First-principles data

1. BaPbSO6 [P312], cell parameters taken from RaPbSO6: HISS+SOC theoretical smallest direct gap 4.143 eV